Simulation summary

When an O atom (neighbours Ga at 1.83 Å (which has 4 O), Zn at 2.07 Å (4 O), Zn at 2.07 Å (3 O), In at 2.14 Å (6 O); 3.06 Å from the defect) at an O vacancy (charge +2; the missing O was bonded to 1 In, 1 Ga and 1 Zn; nearest metals Zn at 2.1 Å, In at 2.5 Å, Ga at 3.0 Å, Ga at 3.1 Å and Ga at 3.5 Å) in a-InGaZnO4 (cooling rate 270 K/ps) (1 eV broadening applied, energy calibrant: measured ZnO peak) is calculated with LAK with a full core hole on r²SCAN geometries (remark: such values missed their lab check; a learned potential made the glass), the E_onset (O K-edge, σ = 0.25 Mb) is 532.25 eV, the O K-edge XAS centroid (528–548 eV) is 538.65 eV, the energy of the 1st of 3 peaks in the oxygen K-edge X-ray absorption spectrum is 534.7 eV, the E_peak (O K-edge XAS, 2nd of 3 peaks) is 538.1 eV and the position of the 3rd of 3 oxygen K-edge X-ray absorption peaks is 541.0 eV.